Calculated properties

HSE06 gives molybdenum on the aluminum site in wurtzite aluminum nitride (P6_3mc, no. 186) (charge -1, spin 2, about C1 symmetry, nucleus: Al with 4 N at 1.82 to 1.91 Å, 3.21 Å from the atom with the most spin) (remark: the isotropic part lacks core polarization) a principal ²⁷Al hyperfine coupling of smallest magnitude of 5.40 MHz, an intermediate-magnitude principal component of A(²⁷Al) of 6.44 MHz and a largest-magnitude principal component of A(²⁷Al) of 7.12 MHz.

HSE06 predicts that a defect pair of gallium on the aluminum site and lanthanum on the aluminum site in α-alumina (R-3c, no. 167) (charge +1, spin 1/2, about C1 symmetry, nucleus: Al with 6 O at 1.83 to 1.95 Å, 1.92 Å from the atom with the most spin) (remark: the isotropic part lacks core polarization) has a principal ²⁷Al hyperfine coupling of smallest magnitude of -8.88 MHz, an intermediate-magnitude principal component of A(²⁷Al) of -15.0 MHz and a largest-magnitude principal component of A(²⁷Al) of -15.2 MHz.